Calculated properties

## InScY2Ba4Se10 (Cm)
HSE06 results
remark: doubtful: it includes the strain energy of another functional's geometry
energy relative to the composition-weighted average of Ba2YInSe5 and Ba2YScSe5 in their Cmc21 forms: 5.697 meV atom⁻¹